{"formula": "thermal ALD of CuAl on Al/Cu-terminated η2-CuAl(001) (axes b < c < a) from Cu(dmap)2, then AlH3(N(CH3)3)", "case": "doses: 10 Pa for 2 s then 100 Pa for 10 s, with 5 s purges, dmap: 1-dimethylamino-2-propoxide", "xc": "a mean-field microkinetic model on rev-vdW-DF2 (worse than guessing on published processes)", "remark": "this model missed its lab check; growth from the precursor alone may be false; the precursor already loosens a ligand as it lands; the model has no sink for the precursor's carbon, so any that stays limits growth; saturation is unsure, as dense layers rebuild the surface; by-products leave only because the model's crowding weakens their binding; unlimited, CVD-like growth from an endless supply of gas, off the film's composition, with solid C favoured; the amount may depend on the film's assumed reach; the co-reactant alone keeps depositing its own metal", "net Al growth per cycle (300 °C) [atoms/nm²]": 1e+07, "net Cu growth per cycle (300 °C) [atoms/nm²]": 37, "net Al growth per cycle (400 °C) [atoms/nm²]": 1.1e+07, "net Cu growth per cycle (400 °C) [atoms/nm²]": 1800}
{"formula": "thermal ALD of CuAl2 on Al/Cu-terminated θ-CuAl2(101) from Cu(P(CH3)3)Cp, then Al(C2H5)3", "case": "doses: 10 Pa for 2 s then 100 Pa for 10 s, with 5 s purges", "xc": "a mean-field microkinetic model on RPBE//rev-vdW-DF2 (worse than guessing on published processes)", "remark": "this model missed its lab check; the precursor already loosens a ligand as it lands; the model has no sink for the precursor's carbon, so any that stays limits growth; saturation is unsure, as dense layers rebuild the surface; self-limited growth, off the film's composition; the amount may depend on the film's assumed reach", "net Al growth per cycle (300 °C) [atoms/nm²]": 1.4, "net Cu growth per cycle (300 °C) [atoms/nm²]": 5.3}